Computed values

| formula | symmetry | theory | photon energy hν at the 1 per micron onset of direct absorption [eV] | calculated absorption edge offset above Eg [eV] | photon energy hν at the 10 per micron onset of direct absorption [eV] | α_direct at λ = 589 nm [per μm] | ideal PCE at 0.5 μm absorber thickness (direct transitions only) [%] |
|---|---|---|---|---|---|---|---|
| molybdenum trioxide | Cmcm | r2SCAN shifted to the HSE06 gap | 3.66 | 0.90 | 3.84 | 0.00 | 1.0 |
| C24H38Br2NiO2P2 | P-1 | r2SCAN+rVV10 shifted to the HSE06 gap | 4.22 | 0.61 | 4.25 | 0.00 | 0.0 |
| Mn9 O16 Zn3 | P-4m2 | r2SCAN+U shifted to the HSE06 gap | 2.92 | 0.15 | 3.53 | 0.00 | 5.7 |
| RbSr2RuO5 | Immm | r2SCAN shifted to the HSE06 gap | 2.87 | 0.17 | 2.93 | 0.00 | 5.8 |
| C14H15N3O4S | P-1 | r2SCAN+rVV10 shifted to the HSE06 gap | 2.93 | 0.14 | 4.07 | 0.00 | 5.0 |
| K1 Mg1 Na1 O2 | C2/c | r2SCAN shifted to the HSE06 gap | 4.35 | 0.13 | 5.18 | 0.00 | 0.0 |
| Ba1 Mg1 S2 | Pnma | r2SCAN+rVV10 shifted to the HSE06 gap | 4.10 | 0.77 | 4.86 | 0.00 | 0.2 |
| C7H9N | Fdd2 | r2SCAN+rVV10 shifted to the HSE06 gap | 5.26 | 0.01 | 5.36 | 0.00 | 0.0 |
| gadolinium hydroxide | P63/m | r2SCAN shifted to the HSE06 gap | 5.51 | 0.06 | 6.35 | 0.00 | 0.0 |
| C7H10Al3FNO12P3 | P-1 | r2SCAN+rVV10 shifted to the HSE06 gap | 5.39 | 0.21 | 5.75 | 0.00 | 0.0 |
| As2 Mg1 O4 | P42/mbc | r2SCAN shifted to the HSE06 gap | 4.40 | 0.24 | 4.81 | 0.00 | 0.0 |
| Cd1 Cl5 Cs1 K2 | Immm | r2SCAN+rVV10 shifted to the HSE06 gap | 5.40 | 0.30 | 6.05 | 0.00 | 0.0 |
| C7H8N4 | P21212 | r2SCAN+rVV10 shifted to the HSE06 gap | 5.63 | 0.11 | 5.81 | 0.00 | 0.0 |
| Ba1 F5 Rh1 | C2/c | r2SCAN shifted to the HSE06 gap | 3.36 | 0.49 | 3.45 | 0.00 | 1.8 |
| lithium borohydride | Pnma | r2SCAN shifted to the HSE06 gap | 8.46 | 0.03 | 8.75 | 0.00 | 0.0 |
| layered LiRhO2 | - | r2SCAN shifted to the HSE06 gap | 3.39 | 0.03 | 3.57 | 0.00 | 1.7 |